Computed values

HISS gives interstitial H near the interface of nitrided SiO2 on Si(110) (host a-SiO2, depth from interface 2: 5.1 Å, bonded neighbors: 1 O at q = +1, 1 Si at q = -1) (remark: one site in one model; one charge is only metastable; its depth differs with its charge; the same calculation in HSE06 missed its lab check) a (+1/0) charge transition level above the Si VBM of 1.89 eV.

HISS gives an Cl-decorated regular Si-Si bond near the Si4O5N2/Si(001) interface (z = 1.0 Å into Si, with z = 0 at interface 1) (remark: one site in one model; a metastable level in HSE06; the passivant doesn't stay bonded at the defect; the defect moves or rebonds away from this site; its rebonding leaves an atom further out short of a bond; the same calculation in HSE06 missed its lab check) a (0/-1) charge transition level above the Si VBM of 0.47 eV.

HSE06 predicts that a Si vacancy near the interface of Al2O3 on Si(001) (1.8 Å into the Si from interface 2, the lower (001) face of Si against Al2O3, at a site bonded to 4 Si) (remark: one site in one model; one charge is only metastable; the defect moves or rebonds away from this site; includes a wider rearrangement of the stack; this method missed its lab check) has a (+1/0) charge transition level above the Si VBM of -0.80 eV, a distance of the (+1/0) trap level below EC of Si of 1.93 eV, a (+1/0) charge transition level above the a-Al2O3 VBM of 2.62 eV and an Ec − E(+1/0), amorphous Al2O3 of 2.82 eV.

r2SCAN predicts that interstitial O near the HfO2/Si(001) interface (0.5 Å into the amorphous HfO2 from interface 1, the upper (001) face of Si against HfO2, bonded to 1 Hf + 2 Si at charge 0, bonded to 1 Hf + 1 Si at charge -2) (remark: one site in one model; one charge is only metastable; includes a wider rearrangement of the stack; its rebonding leaves an atom further out short of a bond; not converged with the cell's size; the same calculation in HSE06 missed its lab check) has a (-1/-2) charge transition level above the Si VBM of -0.85 eV.